DFT results

crystal, case, method, remark, ⁷¹Ga NMR quadrupolar coupling parameter C_Q [MHz]
amorphous InGaZnO4 (cooled at 270 K/ps), "Ga atom (bonded to 4 O at 1.84 to 1.88 Å), defect-free, quenched sample 1", r2SCAN with semicore states, such values missed their lab check; a learned potential made the glass, 24.5